| crystal | case | functional | remark | result |
|---|---|---|---|---|
| atomic N adlayer on Si-terminated CoSi2(111) | surface cell area 1.12 nm² | rev-vdW-DF2 | not checked against measurements; the surface itself rearranges; may be far too high, as forms that rebuild the surface were set aside | adsorbate formation energy averaged over the layer, 13.5 nm⁻², with the chemical potential set by N2(g) -0.29 eV |
| adlayer of MoCp on Si-terminated hexagonal MoSi2(10-11) | surface cell area 1.78 nm² | RPBE//rev-vdW-DF2 | not checked against measurements; lies above a mixture of thinner and denser layers in rev-vdW-DF2 | average formation energy per adsorbed species at 2.8 per square nanometre, referred to solid molybdenum and the gases CH4 and H2 5.91 eV |
| atomic F adlayer on Si-terminated NbSi2(10-12) | surface cell area 1.53 nm² | RPBE//rev-vdW-DF2 | not checked against measurements; the surface itself rearranges; may be far too high, as forms that rebuild the surface were set aside | adsorbate formation energy averaged over the layer, 16.3 nm⁻², with the chemical potential set by F2(g) -3.52 eV; adsorbate formation energy averaged over the layer, 17.6 nm⁻², with the chemical potential set by F2(g) -3.51 eV; adsorbate formation energy averaged over the layer, 19.6 nm⁻², with the chemical potential set by F2(g) -3.41 eV |
| NH(ads) on Mo(111) | surface cell area 1.2 nm² | RPBE//rev-vdW-DF2 | - | ΔEf per adsorbate at 0.8 nm^-2 vs. NH3(g) and H2(g), mean -0.34 eV; ΔEf per adsorbate at 3.3 nm^-2 vs. NH3(g) and H2(g), mean -0.44 eV; ΔEf per adsorbate at 5.8 nm^-2 vs. NH3(g) and H2(g), mean -0.32 eV; ΔEf per adsorbate at 7.5 nm^-2 vs. NH3(g) and H2(g), mean -0.32 eV |
| surface-bound SiF on the Ni-terminated (100) plane of delta-phase Ni2Si (unit-cell axes b < a < c) | surface cell area 1.05 nm² | optB88-vdW//rev-vdW-DF2 | not checked against measurements; the surface itself rearranges | coverage-dependent average formation energy per adsorbate, θ = 12.4 nm⁻², relative to HF, SiH4 and H2 in the gas phase -1.57 eV; coverage-dependent average formation energy per adsorbate, θ = 13.4 nm⁻², relative to HF, SiH4 and H2 in the gas phase -1.47 eV |
| an adlayer of atomic Ir on Ir(211) | 1.09 nm² cell | RPBE//rev-vdW-DF2 | not checked against measurements; at best metastable in rev-vdW-DF2; lies above a mixture of thinner and denser layers in rev-vdW-DF2 | mean formation energy per adsorbate at 17.4 per nm², against Ir(s) 0.30 eV |
| OH adlayer/C49-TiSi2(021) (Si-terminated, a < c < b) | surface cell area 1.36 nm² | rev-vdW-DF2 | not checked against measurements; the surface itself rearranges; lies above a mixture of thinner and denser layers in rev-vdW-DF2 | ΔEf per adsorbate at 14.7 nm^-2 vs. H2O(g) and H2(g), mean -1.07 eV |
| adlayer of tmm on Ru(10-15) | 1.35 nm² cell, tmm: trimethylenemethane | r2SCAN+rVV10//rev-vdW-DF2 | a forced packing, past saturation | ΔEf per adsorbate at 5.2 nm^-2 vs. CH4(g) and H2(g), mean 4.00 eV |
| CH/NiSi(111), Ni/Si-terminated surface | surface cell area 1.16 nm² | rev-vdW-DF2 | not checked against measurements; the surface itself rearranges | ΔEf per adsorbate at 6.9 nm^-2 vs. CH4(g) and H2(g), mean 1.22 eV; ΔEf per adsorbate at 10.4 nm^-2 vs. CH4(g) and H2(g), mean 1.33 eV; ΔEf per adsorbate at 11.2 nm^-2 vs. CH4(g) and H2(g), mean 1.42 eV; ΔEf per adsorbate at 12.1 nm^-2 vs. CH4(g) and H2(g), mean 1.56 eV |
| an adlayer of dmap on Cu(111) | 0.9 nm² cell, dmap: 1-dimethylamino-2-propoxide | r2SCAN+rVV10//rev-vdW-DF2 | not checked against measurements; the surface itself rearranges; at best metastable in rev-vdW-DF2; a forced packing, past saturation | mean formation energy per adsorbate at 5.5 per nm², referenced to CH4(g), H2O(g), NH3(g) and H2(g) 5.64 eV |
| Al(CH3)/CoAl(110), Al/Co-terminated surface | surface cell area 0.91 nm² | optB88-vdW//rev-vdW-DF2 | not checked against measurements; a forced packing, past saturation | average formation energy per adsorbed species at 9.9 per square nanometre, referred to solid aluminum and the gases CH4 and H2 -0.46 eV |
| an adlayer of acac on Sc/Si-terminated ScSi(010) (axes c < a < b) | 1.6 nm² cell, acac: acetylacetonate | optB88-vdW//rev-vdW-DF2 | not checked against measurements; lies above a mixture of thinner and denser layers in rev-vdW-DF2 | coverage-dependent average formation energy per adsorbate, θ = 1.3 nm⁻², relative to CH4, H2O and H2 in the gas phase 1.85 eV; coverage-dependent average formation energy per adsorbate, θ = 1.9 nm⁻², relative to CH4, H2O and H2 in the gas phase 1.77 eV |
| HCOO(ads) on Rh(111) | surface cell area 1.01 nm² | optB88-vdW//rev-vdW-DF2 | - | coverage-dependent average formation energy per adsorbate, θ = 1.0 nm⁻², relative to H2O, CH4 and H2 in the gas phase 0.98 eV; coverage-dependent average formation energy per adsorbate, θ = 3.0 nm⁻², relative to H2O, CH4 and H2 in the gas phase 0.94 eV; coverage-dependent average formation energy per adsorbate, θ = 5.0 nm⁻², relative to H2O, CH4 and H2 in the gas phase 0.95 eV; coverage-dependent average formation energy per adsorbate, θ = 6.0 nm⁻², relative to H2O, CH4 and H2 in the gas phase 0.95 eV; coverage-dependent average formation energy per adsorbate, θ = 7.0 nm⁻², relative to H2O, CH4 and H2 in the gas phase 0.96 eV; coverage-dependent average formation energy per adsorbate, θ = 7.9 nm⁻², relative to H2O, CH4 and H2 in the gas phase 1.00 eV |
| an adlayer of atomic Cl on Si-terminated PtSi(011) (axes b < a < c) | 1.58 nm² cell | RPBE//rev-vdW-DF2 | not checked against measurements; the surface itself rearranges; lies above a mixture of thinner and denser layers in rev-vdW-DF2 | adsorbate formation energy averaged over the layer, 8.9 nm⁻², with the chemical potential set by Cl2(g) -1.40 eV |